Simulation summary

LC-ωPBE-D3(BJ)/SMD//B3LYP-D4 predicts that the cleavage of the Ge–F bond in Ge(OH)3-F by aqueous HCl (3 more waters included explicitly, 1 mol dm⁻³ etchant with its components already associated, proceeds associatively) (remark: this method missed its lab check) has a Gibbs energy of the reactant complex relative to the separated reactants (25 °C) of 17.4 kJ/mol, a Gibbs energy of the first transition state relative to the separated reactants (Ge-Cl forms, 25 °C) of 22.1 kJ/mol, a Gibbs energy of the intermediate relative to the separated reactants (adduct, 25 °C) of 11.1 kJ/mol, a Gibbs energy of the second transition state relative to the separated reactants (Ge-F breaks and H transfer, 25 °C) of 31.8 kJ/mol and a Gibbs energy of the product complex relative to the separated reactants (25 °C) of 10.5 kJ/mol.
r²SCAN-D4/SMD//B3LYP-D4 predicts that aqueous-phase scission of the silicon–oxygen bond in Si(OSiH3)(OH)2-OH (a molecular model for SiO2) by the HF2⁻ ion (3 additional explicit water molecules, 1 M etchant, associative mechanism) (remark: this method missed its lab check) has a Gibbs energy of the reactant complex relative to the separated reactants (25 °C) of -7.8 kJ/mol, a Gibbs energy of the first transition state relative to the separated reactants (Si-F forms and H transfer, 25 °C) of 36.1 kJ/mol, a Gibbs energy of the first intermediate relative to the separated reactants (adduct, 25 °C) of 23.1 kJ/mol, a Gibbs energy of the second transition state relative to the separated reactants (2 H transfers, 25 °C) of 25.2 kJ/mol, a Gibbs energy of the second intermediate relative to the separated reactants (adduct, 25 °C) of 19.0 kJ/mol and a Gibbs energy of the third transition state relative to the separated reactants (Si-O breaks, 25 °C) of 24.2 kJ/mol.
r²SCAN-D4/SMD//B3LYP-D4 gives the aqueous cleavage of the Si-N bond of Si(NH2)(OH)2-NH2 (a cluster model of silicon nitride) by acid hydrolysis with H3O⁺ (3 further explicit waters, etchant at 1 mol/L, associative path) (remark: this method missed its lab check) a Gibbs energy of the reactant complex relative to the separated reactants (25 °C) of -24.3 kJ/mol, a Gibbs energy of the first transition state relative to the separated reactants (Si-O forms, 25 °C) of -3.4 kJ/mol, a Gibbs energy of the first intermediate relative to the separated reactants (adduct, 25 °C) of -26.1 kJ/mol, a Gibbs energy of the second intermediate relative to the separated reactants (adduct, 25 °C) of -14.5 kJ/mol, a Gibbs energy of the third intermediate relative to the separated reactants (adduct, 25 °C) of -78.9 kJ/mol and a Gibbs energy of the fourth transition state relative to the separated reactants (Si-N breaks, 25 °C) of -47.2 kJ/mol.
LC-ωPBE-D3(BJ)/SMD//B3LYP-D4 predicts that the cleavage of the Si–O bond by H3PO4 in water for the Si(OSiH3)(OH)2-OH cluster model of SiO2 (3 additional explicit water molecules, 1 M etchant, associative mechanism) (remark: this method missed its lab check) has a Gibbs energy of the reactant complex relative to the separated reactants (25 °C) of 19.0 kJ/mol, a Gibbs energy of the first transition state relative to the separated reactants (Si-O forms and H transfer, 25 °C) of 48.9 kJ/mol, a Gibbs energy of the intermediate relative to the separated reactants (adduct, 25 °C) of 49.2 kJ/mol, a Gibbs energy of the second transition state relative to the separated reactants (Si-O breaks, 25 °C) of 54.8 kJ/mol and a Gibbs energy of the product complex relative to the separated reactants (25 °C) of 7.1 kJ/mol.
PBE0-D3(BJ)/SMD//B3LYP-D4 predicts that the aqueous cleavage of the Si-Br bond of Si(SiH3)3-Br (a cluster model of silicon after a halogen's etch) by water (helped by NH4⁺) (3 further explicit waters, etchant at 1 mol/L, associative path) (remark: this method missed its lab check) has a Gibbs energy of the reactant complex relative to the separated reactants (25 °C) of 33.5 kJ/mol, a Gibbs energy of the first transition state relative to the separated reactants (Si-O forms, 25 °C) of 39.0 kJ/mol, a Gibbs energy of the intermediate relative to the separated reactants (adduct, 25 °C) of 25.7 kJ/mol, a Gibbs energy of the second transition state relative to the separated reactants (Si-Br breaks and H transfer, 25 °C) of 25.3 kJ/mol and a Gibbs energy of the product complex relative to the separated reactants (25 °C) of 5.5 kJ/mol.
r²SCAN-D4/SMD//B3LYP-D4 gives Si–H bond cleavage in Si(SiH3)(OH)2-H (Si cluster model) by H2O in aqueous solution (+3 explicit H2O, pure H2O, associative) (remark: this method missed its lab check) a Gibbs energy of the reactant complex relative to the separated reactants (25 °C) of 2.5 kJ/mol, a Gibbs energy of the intermediate relative to the separated reactants (adduct, 25 °C) of 74.3 kJ/mol, a Gibbs energy of the second transition state relative to the separated reactants (Si-H breaks and H transfer, 25 °C) of 69.3 kJ/mol and a Gibbs energy of the product complex relative to the separated reactants (25 °C) of -79.5 kJ/mol.
r²SCAN-D4/SMD//B3LYP-D4 gives the aqueous cleavage of the Hf-O bond of Hf(OH)3-OTi(OH)3 (a cluster model of doped or mixed HfO2) by H3PO4 (3 further explicit waters, etchant at 1 mol/L, a path on which the metal first binds the new group) (remark: this method missed its lab check; includes the metal's uptake of water; the metal may hold too few waters; forms with a further bridge, which can be much lower, were left out) a Gibbs energy of the reactant complex relative to the separated reactants (25 °C) of -81.8 kJ/mol, a Gibbs energy of the first transition state relative to the separated reactants (Hf-O forms, 25 °C) of -36.5 kJ/mol, a Gibbs energy of the first intermediate relative to the separated reactants (with the bond whole and a new group other than water on the metal, 25 °C) of -105.3 kJ/mol, a Gibbs energy of the second transition state relative to the separated reactants (2 H transfers, 25 °C) of -53.1 kJ/mol, a Gibbs energy of the second intermediate relative to the separated reactants (with the bond whole and a new group other than water on the metal, 25 °C) of -75.5 kJ/mol and a Gibbs energy of the third transition state relative to the separated reactants (Hf-O breaks, 25 °C) of -29.1 kJ/mol.
LC-ωPBE-D3(BJ)/SMD//B3LYP-D4 predicts that the splitting of the Si–N linkage of Si(NHSiH3)2(OH)-NHSiH3 (a molecular model of silicon nitride) by a pair of HF molecules in aqueous media (3 more waters included explicitly, 1 mol dm⁻³ etchant with its components already associated, proceeds associatively) (remark: this method missed its lab check) has a Gibbs energy of the reactant complex relative to the separated reactants (25 °C) of 17.8 kJ/mol, a Gibbs energy of the first transition state relative to the separated reactants (Si-F forms and H transfer, 25 °C) of 47.1 kJ/mol, a Gibbs energy of the intermediate relative to the separated reactants (adduct, 25 °C) of 5.7 kJ/mol, a Gibbs energy of the second transition state relative to the separated reactants (Si-N breaks, 25 °C) of 11.0 kJ/mol and a Gibbs energy of the product complex relative to the separated reactants (25 °C) of -44.5 kJ/mol.
PBE0-D3(BJ)/SMD//B3LYP-D4 gives HF2⁻-induced splitting of the B–O bond in the borosilicate glass model B(OH)F-OSi(OH)3 under aqueous conditions (3 additional explicit water molecules, 1 M etchant, associative mechanism) (remark: this method missed its lab check) a Gibbs energy of the reactant complex relative to the separated reactants (25 °C) of 1.7 kJ/mol, a Gibbs energy of the first transition state relative to the separated reactants (B-F forms, 25 °C) of 25.4 kJ/mol, a Gibbs energy of the intermediate relative to the separated reactants (adduct, 25 °C) of -26.5 kJ/mol, a Gibbs energy of the second transition state relative to the separated reactants (B-O breaks and 2 H transfers, 25 °C) of 32.2 kJ/mol and a Gibbs energy of the product complex relative to the separated reactants (25 °C) of -43.5 kJ/mol.
ωB97M-V/SMD//B3LYP-D4 predicts that the aqueous-phase reaction of HF, aided by H3O⁺, with the silicon nitride model compound Si(NH2)3-N(SiH3)2 to break the Si–N bond (3 more waters included explicitly, 1 mol dm⁻³ etchant with its components already associated, proceeds associatively) (remark: this method missed its lab check) has a Gibbs energy of the reactant complex relative to the separated reactants (25 °C) of -22.5 kJ/mol, a Gibbs energy of the first transition state relative to the separated reactants (Si-O forms, 25 °C) of -21.7 kJ/mol, a Gibbs energy of the first intermediate relative to the separated reactants (adduct, 25 °C) of -39.2 kJ/mol, a Gibbs energy of the second intermediate relative to the separated reactants (adduct, 25 °C) of -89.8 kJ/mol, a Gibbs energy of the third intermediate relative to the separated reactants (adduct, 25 °C) of -83.8 kJ/mol and a Gibbs energy of the fourth transition state relative to the separated reactants (Si-F forms, 25 °C) of -59.0 kJ/mol.
PBE0-D3(BJ)/SMD//B3LYP-D4 gives the aqueous cleavage of the Si-N bond of SiF-NH at a corner of the cage Si4(NH)6, whose other corners bear H (a cluster model of silicon nitride) by water (+3 explicit H2O, pure H2O, associative) (remark: this method missed its lab check) a Gibbs energy of the reactant complex relative to the separated reactants (25 °C) of 5.4 kJ/mol, a Gibbs energy of the first transition state relative to the separated reactants (Si-O forms and 3 H transfers, 25 °C) of 68.4 kJ/mol, a Gibbs energy of the first intermediate relative to the separated reactants (adduct, 25 °C) of -32.7 kJ/mol, a Gibbs energy of the second intermediate relative to the separated reactants (adduct, 25 °C) of -31.8 kJ/mol, a Gibbs energy of the second transition state relative to the separated reactants (Si-N breaks, 25 °C) of -25.5 kJ/mol and a Gibbs energy of the product complex relative to the separated reactants (25 °C) of -102.6 kJ/mol.
PBE0-D3(BJ)/SMD//B3LYP-D4 gives aqueous-phase Ge–Si bond scission by HF2⁻ in the Ge(OSiH3)3-SiH3 model cluster for SiGe under native oxide (3 additional explicit water molecules, 1 M etchant, associative mechanism) (remark: this method missed its lab check) a Gibbs energy of the reactant complex relative to the separated reactants (25 °C) of 27.9 kJ/mol, a Gibbs energy of the first transition state relative to the separated reactants (Ge-F forms and 2 H transfers, 25 °C) of 42.2 kJ/mol, a Gibbs energy of the first intermediate relative to the separated reactants (adduct, 25 °C) of 27.6 kJ/mol, a Gibbs energy of the second transition state relative to the separated reactants (Ge-F forms and H transfer, 25 °C) of 78.9 kJ/mol, a Gibbs energy of the second intermediate relative to the separated reactants (adduct, 25 °C) of 72.2 kJ/mol and a Gibbs energy of the third transition state relative to the separated reactants (Ge-Si breaks and H transfer, 25 °C) of 171.2 kJ/mol.
LC-ωPBE-D3(BJ)/SMD//B3LYP-D4 gives the aqueous cleavage of the Ga-P bond of Ga(OH)2(H2O)-PH2 (a cluster model of GaP) by acid hydrolysis with H3O⁺ (6 further explicit waters, etchant at 1 mol/L, hydrolysis) (remark: this method missed its lab check; includes the metal's uptake of water; the metal may hold too few waters) a Gibbs energy of the reactant complex relative to the separated reactants (25 °C) of -30.6 kJ/mol, a Gibbs energy of the first transition state relative to the separated reactants (2 H transfers, 25 °C) of 27.4 kJ/mol, a Gibbs energy of the intermediate relative to the separated reactants (with the bond whole and no new group other than water on the metal, 25 °C) of -15.8 kJ/mol and a Gibbs energy of the product complex relative to the separated reactants (25 °C) of -29.8 kJ/mol.
LC-ωPBE-D3(BJ)/SMD//B3LYP-D4 gives the aqueous cleavage of the Si-O bond of Si-OH at a corner of the cage Si4O6, whose other corners bear H (a cluster model of SiO2) by HF with H3O⁺ (3 more waters included explicitly, 1 mol dm⁻³ etchant with its components already associated, proceeds associatively) (remark: this method missed its lab check) a Gibbs energy of the reactant complex relative to the separated reactants (25 °C) of 34.0 kJ/mol, a Gibbs energy of the first transition state relative to the separated reactants (Si-F forms, 25 °C) of 52.2 kJ/mol, a Gibbs energy of the first intermediate relative to the separated reactants (adduct, 25 °C) of 43.7 kJ/mol, a Gibbs energy of the second intermediate relative to the separated reactants (adduct, 25 °C) of 29.2 kJ/mol, a Gibbs energy of the third transition state relative to the separated reactants (Si-O breaks, 25 °C) of 41.4 kJ/mol and a Gibbs energy of the product complex relative to the separated reactants (25 °C) of 29.0 kJ/mol.
ωB97M-V/C-PCM//B3LYP-D4 gives the aqueous cleavage of the Si-N bond of Si(NHSiH3)2F-NHSiH3 (a cluster model of silicon nitride) by F⁻ (3 further explicit waters, etchant at 1 mol/L, associative path) (remark: this method missed its lab check) a Gibbs energy of the reactant complex relative to the separated reactants (25 °C) of 26.3 kJ/mol, a Gibbs energy of the first transition state relative to the separated reactants (Si-O forms and H transfer, 25 °C) of 65.0 kJ/mol, a Gibbs energy of the first intermediate relative to the separated reactants (adduct, 25 °C) of 37.6 kJ/mol, a Gibbs energy of the second transition state relative to the separated reactants (2 H transfers, 25 °C) of 72.5 kJ/mol, a Gibbs energy of the second intermediate relative to the separated reactants (adduct, 25 °C) of 36.5 kJ/mol and a Gibbs energy of the third transition state relative to the separated reactants (Si-F forms, 25 °C) of 77.1 kJ/mol.
DLPNO-CCSD(T)/CBS//B3LYP-D4 plus ωB97M-V/SMD solvation gives the aqueous cleavage of the Si-Cl bond of Si(OSiH3)2(OH)-Cl (a cluster model of SiO2 with leftover Cl) by F⁻ (3 additional explicit water molecules, 1 M etchant, associative mechanism) (remark: this method missed its lab check) a Gibbs energy of the reactant complex relative to the separated reactants (25 °C) of 25.6 kJ/mol, a Gibbs energy of the first transition state relative to the separated reactants (Si-F forms, 25 °C) of 32.2 kJ/mol, a Gibbs energy of the intermediate relative to the separated reactants (adduct, 25 °C) of -10.3 kJ/mol, a Gibbs energy of the second transition state relative to the separated reactants (Si-Cl breaks, 25 °C) of -3.6 kJ/mol and a Gibbs energy of the product complex relative to the separated reactants (25 °C) of -51.1 kJ/mol.